Computed values

Compound  Space group  System  Functional  Result
ordered Hf0.5Ti0.5Se2  P21/m, monoclinic  -  MACE-MPA-0 (machine-learned potential)  volume per atom 22 Å³/atom
ordered BiSbSe0.5Te2.5  -  V(Te)^{×} (site 3 of 5) in a sheet, 20-atom cell, μi = μi(pure element)  PBEsol  ΔEf 1.8 eV
Al5N2P2As  R3m, rhombohedral  (11-20)-oriented surface, 7.1 Å slab  r2SCAN  ionisation energy 5.5 eV
GeSiO4  P21  (100) surface, 4.3 Å film  r2SCAN  E_vac − E_CBM 3.7 eV